Simulation summary

r²SCAN+rVV10 gives Li₂BeC₆H₃ in P-3c1, trigonal a magnetic moment of 0.0 Bohr magnetons per atom.